Computed values

Crystal & Space group & Case & Theory & Remark & Calculated band gap [eV] \\
\hline
CrWN & No. 129 & - & hybrid DFT (HSE06) & - & 0.0 \\
SrCaPt2Ga & Imm2 & -0.5% biaxial strain in the (010) plane & HSEsol & - & 0.0 \\
AlKSi & No. 187 & - & AK13 & - & 1.1 \\
InZnAsSe & No. 160 & (0001) biaxial strain, ε∥ = +1%, ε⊥ = 0 & DFT (PBEsol) & doubtful: the gap is so narrow that the bands may be crossed or inverted & 0.0 \\